| compound | symmetry | system | method | result |
|---|---|---|---|---|
| La3AgO6 | P2/m | (110) surface, 12.7 Å film | DFT-r2SCAN | VBM depth below vacuum 5.6 eV |
| HgCu2SiS2Te2 | C2 | Pb on the Cu site (PbCu), sublattice concentration 1/8 | PET-MAD-S 1.6 (machine-learned potential) | energy of substitution 0.6 eV |
| In2CuAgS4 | I-42m | (100) facet, 11.3 Å thick film | DFT-r2SCAN | surface energy σ 1.0 J m⁻² |
| In2SnTeO8 | Cmmm | (010) surface, 10.5 Å film | r2SCAN+D3(BJ) | VBM depth below vacuum 7.6 eV |
| Pd4Hf3 | R-3 | Mn on the Hf site (MnHf), sublattice concentration 1/12 | DFT-HSE06 | N(E) within ~0.4 eV of EF 0.447 states/eV per atom; near-EF spin polarization 1.38 %; net μ_spin per cell 4.031 μ_B; largest single-site spin moment (m_max) 4.369 μ_B |
| Ti4Ni4GeSi3 | Pm | Sc substituting for Ti (next to 1 Ge, 6 Ni and 4 Si), 12.5% Sc | DFT (LDA) | N(E) within ~0.4 eV of EF 0.567 states/eV per atom |
| BaV3O8 | P21/m | Cl substituting for O (site 6 of 6), 6.25% Cl | DFT-HSE06 | unit-cell parameter a 7.530 angstrom; lattice parameter b 5.594 angstrom; length of lattice vector c 8.602 angstrom; average distance from the dopant site to its 2 nearest neighbors 2.492 angstrom; per-atom volume change ΔV/V0 7.162 % |
| RhPdCuIn | F-43m | Zn substituting for In, 12.5% Zn | DFT-r2SCAN | unit-cell parameter a 6.170 angstrom; average distance from the dopant site to its 8 nearest neighbors 2.600 angstrom; per-atom volume change ΔV/V0 -1.383 % |